DFT results

Task: estimate the GGA-PBEsol result for TiPdZn2 (Fm-3m) (+2.4% uniaxial strain along [110]).
Answer: density of states within about 0.2 eV of the Fermi energy 0.508 states/eV per atom, avg. Fermi velocity vF 3.078 10⁵ m/s, strain energy 2.941 meV per atom and uniaxial stress (tension positive) 2.942 GPa